[r²SCAN] SrCu2O2 (I41/amd), (100) surface: valence band maximum below the vacuum level = 3.79 eV
[r²SCAN] Ag2O5Si (P1, No. 1) (remark: the magnetic order is undecided): net magnetization = 0.03 μB per atom
[r2SCAN+rVV10] BiF7Ru (Pnnm, No. 58), spin polarisation off: theoretical density = 6.32 g/cm^3, energy of cohesion = 3.90 eV per atom, electronic density of states at the Fermi level N(EF) = 0.616 per eV per atom
[r2SCAN+U] Cu4FeIn8Mn3O20 (P-6m2, No. 187): volume = 12.7 Å³/atom
[r²SCAN] B2Fe2IrMn (114) surface (I4_1md, No. 109): E_surf = 2.33 J m⁻²
[r2SCAN+rVV10] NaTh2B3N6 (P-1): ΔHf = -1.46 eV per atom
[r²SCAN] AuRb (221) surface (Pm-3m, No. 221): E_surf = 0.25 J m⁻²
[r²SCAN] AsInN4Zn2 (I-4, No. 82): shear modulus G = 78 GPa, Young's modulus of elasticity = 201 GPa
[r2SCAN+U] Co7K9O16 (C2, No. 5): shear modulus G = 17 GPa, Young's modulus of elasticity = 45 GPa
[r²SCAN] Fe4GeMo4Si3 (Pmn2_1, No. 31): volume = 13.3 Å³/atom
[r²SCAN] MoN (P-43m, No. 215): net magnetization = 0.00 μB per atom
[r2SCAN+U] Al2O4V (C2/m, No. 12): ΔHf = -2.98 eV per atom
[r²SCAN] N2Ta (P-3m1, No. 164): volume = 10.6 Å³/atom
[r²SCAN] KLiO2 (Pmmn): ΔHf = -1.28 eV per atom
[r²SCAN] Li6O2(O2) (P3m1): calculated minimum direct band gap = 2.89 eV
[r2SCAN+rVV10] Cd3Te4Tl2 (011) surface (Ibam, No. 72): E_surf = 0.35 J m⁻²
[r²SCAN] B2CMn2W (101) surface (Cmmm, No. 65): WF = 4.56 eV
[r²SCAN] Co2Pt3 (P-3m1, No. 164): net magnetization = 0.00 μB per atom
[r²SCAN] Ta6NbBi (Pmm2) (remark: with spin-orbit coupling): E_hull (compound itself excluded from the hull) = 72 meV atom⁻¹
[r2SCAN+rVV10] CoInIrS4 (P4_122, No. 91): volume = 18.8 Å³/atom
[derived from diffusion Monte Carlo on cohesion (with LDA's fixed nodes) and from the RPA on formation and cohesion (on r2SCAN's orbitals)] AsB6 (Cmcm, No. 63): cohesive-energy deficit in the random-phase approximation (RPA) = 0.39 eV per atom
[r²SCAN] Sc2NbO5 (C2/m): theoretical density = 4.30 g/cm^3, energy of cohesion = 6.95 eV per atom
[r²SCAN] Ba3Ca2O5 (P3, No. 143): ΔHf = -2.89 eV per atom
[r2SCAN+U] CsBaFe3O6 (P21): volume = 19.1 Å³/atom
[r2SCAN+rVV10] F5Sb2 (P2, No. 3): volume = 16.8 Å³/atom
[r²SCAN] CoGa4Mn (P4/mmm, No. 123): theoretical density = 7.47 g/cm^3, E_hull (compound itself excluded from the hull) = 47 meV atom⁻¹, energy of cohesion = 3.38 eV per atom, electronic density of states at the Fermi level N(EF) = 0.40 per eV per atom
[r2SCAN+U] GeMgNi2O5 (Imma, No. 74): maximum magnetic moment on an individual atom = 1.68 μB, saturation magnetization = 0.13 T, ferromagnetic stabilization energy relative to the lowest competing magnetic order = -52 meV per magnetic atom
[r2SCAN+rVV10] O4Sc2Sn (P2_1/c, No. 14): calculated minimum direct band gap = 1.95 eV
[r²SCAN] Ga2O6Ru (Pna2_1, No. 33): calculated minimum direct band gap = 0.64 eV
[r²SCAN] Al2CoGeMn2 (P4/mmm, No. 123): theoretical density = 6.14 g/cm^3, energy of cohesion = 3.97 eV per atom, electronic density of states at the Fermi level N(EF) = 0.455 per eV per atom
[r2SCAN+rVV10] BiB2Se6 (P-1): ΔHf = -0.09 eV per atom
[HSE06] ClP4S24Sc3Si2Zr3 (P1, No. 1): calculated energy gap = 2.20 eV